1. hydrogen-passivated silicon (110) surface, reaction CH3(g) + H* → CH4(g) (abstraction by a radical) at a surface Si atom, simulation box cross-sectional area: 1.25 nm2: r²SCAN+rVV10 (remark: its k-points omit Γ, so the gap may be too wide) E_LUMO of the reacted slab vs. vacuum (any gas-phase product removed) -3.86 eV